Calculated properties

formula & case & method & remark & core-level Ru 3d5/2 binding energy (from the Fermi level, calibrated to one measured line) [eV] & core-level Ru 3d5/2 binding-energy shift (relative to the substrate's own line) [eV] & initial-state part of the Ru 3d5/2 shift (relative to the substrate's own line) [eV] & final-state (screening) part of the Ru 3d5/2 shift (relative to the substrate's own line) [eV] \\
\hline
bare Ru(0001) & surface Ru atom (bonded to 9 Ru, and to Cl of the adsorbate; level with the adsorbate-free surface's top heavy atom; one of 3 alike) beside reacted ClF3 (split into Cl (on Ru) and 3 × F (on Ru)), coverage 0.99 per nm² & r2SCAN ΔSCF on r2SCAN+rVV10 geometries & its lab check passed, but had no case like this; other products may be lower & 279.74 & -0.26 & -0.21 & -0.05 \\